| formula | space group | theory | remark | result |
|---|---|---|---|---|
| Pb5S4Se | I-4m2 | PET-OMat-S (machine-learned potential) | without LO-TO splitting | highest Γ-point phonon frequency 219 cm⁻¹ |
| GaAl4P5 | Imm2 | DFT-PBEsol | - | formation enthalpy -0.54 eV per atom |
| NaCuH2Te2 | Pccm | WC | - | minimum optical phonon frequency ω_min at the Γ point (imaginary modes negative) -25.97 cm⁻¹ |
| SnGeSiN4 | Pm | PBE0@PBE | - | theoretical band gap Eg 3.43 eV |